DFT results

HSE06 predicts that the TlTaF6 (110) surface (Fm-3m) (slab thickness = 10.0 Å) has a computed direct gap E_g,dir of 5.867 eV.